Calculated properties

(110) willemite-II N4Si3 surface | DFT (r2SCAN) | surface energy γ: 2.78 J/m^2; vs measured: N4Si3 (phase not stated): mean surface energy = 1.8 J/m² (powder, clean, not oxidised)
Se3Y2 (#167) | r2SCAN+rVV10 | cell volume per atom: 28.5 A^3/atom
Al2CuO4 (#141) | r2SCAN+U | modulus of elasticity in shear: 94 GPa | elastic modulus (E): 245 GPa
Y(O2)F (P-6m2) | hybrid DFT (HSE06) | calculated Eg (direct): 4.93 eV